Computed values

crystal; symmetry; case; method; surface formation energy [J m-2]
Na2Mn3Cl8; R-3m; (11-23) surface, ending in 0.5 Cl (out of 2 Cl) over half a plane of Mn, 1.5 Cl (out of 2 Cl) and Cl; r2SCAN+U; 0.25
DyCuSb2; P4/nmm; (0 0 1) surface, a half layer of Sb termination above Dy; r²SCAN; 0.70
Tm2Au2In; P4/mbm; (2 0 1) surface, Au termination above Tm; r²SCAN; 1.11
MgCu2-type ScFe2; -; (1 0 0) surface, a half layer of Fe termination above Sc; r²SCAN; 2.01
C11H10Cl2CuIN2S2; P-1; (010) surface, ending in HCl over H; r2SCAN+rVV10; 0.20
cubic Laves phase LaRh2; -; (1 0 0) surface, a half layer of Rh termination above La; r²SCAN; 1.65
InV2O5; Cmcm; (1 0 0) surface, InV2O5 termination above InV2O5; r²SCAN; 1.08
NaPrTe2; Fd-3m; (210) surface, ending in Pr0.5Te0.5 (out of NaPrTe2) over NaPr0.5Te1.5 (out of NaPrTe2) and NaPrTe2; r2SCAN+rVV10; 0.69
NbPt2; Immm; (011) surface, ending in Pt over Nb; r²SCAN; 2.69
BaCuScTe3; Cmcm; (1 3 0) surface, Cu termination above Ba; r2SCAN+rVV10; 0.48
BaNbS3; P63/mmc; (10-10) surface, BaS termination above 2 S; r²SCAN; 0.28
HfZr2IrAu2Al3; Amm2; (0 1 0) surface, Zr termination above Au; r²SCAN; 1.89
Pu2Pt2In; P4/mbm; (2 0 1) surface, Pt termination above Pu; r²SCAN; 1.04
SrVF5; P21/c; (0 1 0) surface, a half layer of F termination above F; r2SCAN+U; 0.46
Ba3Ta2O8; R-3m; (01-15) surface, O termination above 2 O; r²SCAN; 0.62
Ta2PtSe7; C2/m; (2 0 -1) surface, Se (out of TaSe) termination above a half layer of Se, Ta, Se, a half layer of Se, Pt, Se, Se, Ta (out of TaSe) and Se; r2SCAN+rVV10; 0.37